DFT results

SCAN+rVV10 predicts that an atomically thin sheet of PbAt2 (parallel-stacked bilayer with At directly above non-interfacial At) has a computed minimum vertical band gap of 2.105 eV. SevenNet-0 (machine-learned potential) predicts that YLu intermetallic (space group No. 164) (2:2 superlattice) (remark: doubtful: it relaxed to a cell whose proportions differ from the given one's by over 8%) has an E_form of 0.00 eV per atom. SevenNet-l3i5 (machine-learned potential) predicts that YBiO4 (space group C2/c) has a θ_D^el of 368.7 K. PBEsol+DMFT gives D019 Ti3Al a maximum dynamically screened moment of a d shell in the paramagnetic state of 0.155 μB, a max. instantaneous d moment of 1.672 μB and a mass enhancement m*/m of 1.227. HSE12s predicts that ordered IrRh2Al1.5Ga1.5 (space group No. 47) (1:1 superlattice) has a computed band gap of 0.00 eV. PBEsol gives Y2AuMg intermetallic (space group No. 225) an E_form of -0.42 eV per atom. SOGGA predicts that LaCuZn2Ge (space group Imm2) has a computed band gap of 0.00 eV. r2SCAN gives ordered TaMo0.5W0.5N (space group No. 11) (2:2 superlattice) a mean nearest-neighbour (NN) separation for molybdenum of 2.189 Å and a mean nearest-neighbour (NN) separation for tungsten of 2.197 Å. G0W0+BSE gives Si2Ge2N4SO (space group No. 8) (1:1 superlattice) an index of refraction at 589 nm (excitons included) of 2.024. LDA gives LaCoIn2Bi intermetallic (space group No. 123) a volume of 24.1 Å^3/atom. MS-PBEl predicts that ordered Ta0.5Nb0.5Al3 (space group No. 123) (1:1 superlattice) has an E_form of -0.38 eV per atom. r2SCAN gives zinc-blende Si0.5Ge0.5 a Vickers hardness (empirical model) of 9.710 GPa, an aggregate compressional wave velocity V_P of 6.591 km/s, a polycrystalline transverse sound velocity of 4.047 km/s and a θ_D^el of 479.7 K.